Cl diffusion along the Σ17 (410)[001] symmetric tilt grain boundary in fcc Cu by r2SCAN (remark: this method missed its lab check; may depend on the cell's width) -> E_m^[001] (Cl interstitial/interstitialcy) 0.69 eV